Computed values

With EAM (force field), we obtain for TaTiMoPt in I4/mmm, tetragonal a volume of 16.8 A^3/atom.

Calculations on Fe<sub>4</sub>Sb<sub>4</sub>SeS<sub>3</sub> in P1, triclinic with hybrid DFT (HSE06) yield a mixing enthalpy with respect to P21/c FeSbSe and P21/c FeSbS of 7.862 meV atom⁻¹.

With DFT (PBEsol), we obtain for the Rh<sub>2</sub>CoSn (100) surface in I4/mmm, tetragonal (film 6.0 angstroms in thickness) a mean nearest-neighbour distance of 2.612 Å, a z<sub>max</sub> − z<sub>min</sub> of the slab's atomic positions of 4.448 Å and a shortest interatomic distance of 2.572 Å.

With DFT (r2SCAN), we obtain for tantalum incorporated on the calcium sublattice (TaCa) in CaGa<sub>4</sub>O<sub>7</sub> in C2/c, monoclinic (substitution level 1/4) a lattice constant a of 12.94 Å, a b-axis length of 9.115 Å, a c of 5.605 Å, a doped-site bond distance d<sub>avg</sub>, averaged over the 5 nearest neighbours of 2.149 Å and a relative change in volume per atom of -1.068 %.

Calculations on neutral antisite manganese on the sulfur sublattice (MnS) in BaMnS<sub>2</sub>O<sub>8</sub> in R-3, rhombohedral (36-atom supercell, referenced to the pure elements) with hybrid DFT (HSE06) (remark: doubtful: it includes the strain energy of another functional's geometry) yield a ΔE<sub>f</sub> of 3.49 eV.

With DFT (PBEsol), we obtain for Y2Pd2Al in P4/mbm a DOS near E<sub>F</sub> (about ±0.4 eV) of 0.659 states/eV per atom.

Calculations on the Sc<sub>3</sub>GeN (100) surface in P4/mbm, tetragonal (film 9.1 angstroms in thickness) with DFT (r2SCAN) yield a surface energy of 1.42 J/m2.

Calculations on the Cu<sub>2</sub>SnP<sub>2</sub> (10-11) surface in P-3m1, trigonal (film 11.8 angstroms in thickness) with MACE-MPA-0 (machine-learned potential) yield a surface energy of 0.39 J/m2.

Calculations on Pd substituting for Ge in Bi4Ge3O12 in I-43d (1 in 6) with DD-r²SCANH yield a computed occupied-unoccupied gap of 2.368 eV, a total spin magnetic moment of the cell of 2 μB and a largest atomic spin magnetic moment of 0.763 μB.

With DFT (r2SCAN), we obtain for Cd<sub>2</sub>Si in Fm-3m, cubic a power reflection coefficient at 589 nm of 55.78 %, a 589 nm extinction coefficient of 3.354 and a 193 nm extinction coefficient of 1.924.

Calculations on a neutral phosphorus vacancy (VP) (site 4 of 5) in In<sub>7</sub>P<sub>5</sub>Sb<sub>2</sub> in R3m, rhombohedral (42-atom supercell, referenced to the pure elements) with DFT (LDA) (remark: doubtful: it includes the strain energy of another functional's geometry) yield a ΔE<sub>f</sub> of 2.43 eV.

With DFT (LDA), we obtain for a neutral aluminum vacancy (VAl) (12-fold site) in TiIrAl<sub>5</sub> in P4/mmm, tetragonal (28-atom supercell, referenced to the pure elements) (remark: doubtful: it includes the strain energy of another functional's geometry) a ΔE<sub>f</sub> of 1.68 eV.

With PET-OMat-S+D3(BJ) (machine-learned potential), we obtain for antimony incorporated on the tellurium sublattice (SbTe) in Sr<sub>2</sub>TeI<sub>2</sub> in P-3m1, trigonal (substitution level 1/7) a substitution energy of 2.13 eV.

Calculations on platinum incorporated on the iridium sublattice (PtIr) (site 1 of 2) in BaIr in P6<sub>3</sub>/mmc, hexagonal (substitution level 1/16) with BEEF-vdW yield a DOS near E<sub>F</sub> (about ±0.4 eV) of 1.143 states/eV per atom.

With DFT (PBEsol), we obtain for the Mg<sub>5</sub>Zn (11-20) surface in P-6m2, hexagonal (film 6.3 angstroms in thickness) a surface energy of 0.78 J/m2.

With HSE12s, we obtain for Cr3N in P6322 a DOS near E<sub>F</sub> (about ±0.2 eV) of 0.668 states/eV per atom.

With HISS, we obtain for a sheet of MnPdO4 in C2/m (2 layers) (remark: not the ground state) a magnetization M of 0.50 Bohr magnetons per atom.

Calculations on the MgMnCu<sub>2</sub>S<sub>4</sub> (100) surface in I-42m, tetragonal (film 10.6 angstroms in thickness) with r²SCAN+rVV10 yield a computed electronic band gap of 0.00 eV.

With DFT (r2SCAN), we obtain for the YSc<sub>2</sub>Ir<sub>3</sub> (101) surface in P4/mmm, tetragonal (film 12.3 angstroms in thickness) (remark: doubtful) a DOS near E<sub>F</sub> (about ±0.2 eV) of 0.456 states/eV per atom.

With optB88-vdW, we obtain for the SrHN (001) surface in Cmcm, orthorhombic (film 13.6 angstroms in thickness) (remark: doubtful: it includes the strain energy of another functional's geometry) a surface energy of 0.47 J/m2.

With PET-OMAD-S+D3(BJ) (machine-learned potential), we obtain for Ca3Mg6SbP2As3 in P31m a transverse elastic wave velocity in the polycrystal of 3.388 km s⁻¹ and an elastic Debye temperature θ<sub>D</sub> of 397.8 K.

Calculations on a neutral O vacancy (site 6 of 8) in HfSn3O8 in Cm (36-atom cell) with DFT (PBEsol) yield a computed maximum gap around the Fermi energy of 1.430 eV and a computed occupied-unoccupied gap of 1.430 eV.

Calculations on HfTaSi in Ima2, orthorhombic with DFT (r2SCAN) yield a compression modulus of 184 GPa.

Calculations on chromium incorporated on the vanadium sublattice (Cr<sub>V</sub>) (next to 3 S and 3 Se) in V<sub>2</sub>Pt<sub>2</sub>S<sub>3</sub>Se<sub>5</sub> in P1, triclinic (substitution level 1/4) with r²SCAN+rVV10 yield a lattice constant a of 3.545 Å, a b-axis length of 5.923 Å, a c of 12.05 Å, a doped-site bond distance d<sub>avg</sub>, averaged over the 6 nearest neighbours of 2.445 Å and a relative change in volume per atom of 0.426 %.

Calculations on MoReSn<sub>2</sub>S<sub>8</sub> in P-6m2, hexagonal with r²SCAN+D3(BJ) yield a DOS near E<sub>F</sub> (about ±0.4 eV) of 0.224 states/eV per atom.

With DFT (PBEsol), we obtain for a neutral oxygen vacancy (Vac<sub>O</sub>) (next to 1 V) in SrV<sub>2</sub>O<sub>5</sub> in P2<sub>1</sub>/m, monoclinic (32 atoms per supercell) (remark: doubtful: it relaxed to a cell whose proportions differ from the given one's by over 8%) a computed occupied-unoccupied gap of 0.162 eV.

With PBEsol+SOC, we obtain for HfNbMn<sub>2</sub> in Fm-3m, cubic a DOS near E<sub>F</sub> (about ±0.2 eV) of 0.823 states/eV per atom, a largest atomic spin magnetic moment of 0.290 μB and a maximum absolute m<sub>orb</sub> over all atomic sites of 0.009 μB.

With DFT (r2SCAN), we obtain for Fe<sub>2</sub>Pt<sub>9</sub>Ag in P4/mmm, tetragonal a DOS near E<sub>F</sub> (about ±0.4 eV) of 0.728 states/eV per atom, a spin polarization around the Fermi energy of -10.19 % and a largest atomic spin magnetic moment of 3.574 μB.

Calculations on strontium incorporated on the calcium sublattice (SrCa) in Ca<sub>2</sub>MgPd<sub>4</sub>Sb<sub>3</sub> in P-4m2, tetragonal (substitution level 1/8) with DFT (PBEsol) yield a substitution energy of -0.17 eV.

Calculations on a neutral La vacancy (site 4 of 5) in La12Y3In in P4/mmm (32-atom cell, from the pure elements) with DFT (PBEsol) yield a ΔE<sub>f</sub> of 1.81 eV.

Calculations on La<sub>8</sub>Ge<sub>5</sub>As in I-4, tetragonal with optB88-vdW yield a DOS near E<sub>F</sub> (about ±0.4 eV) of 0.684 states/eV per atom.

Calculations on Hf5Rh4Cu in P4/mmm with PET-MAD-S 1.6 (machine-learned potential) yield a heat of formation of -0.72 eV atom⁻¹.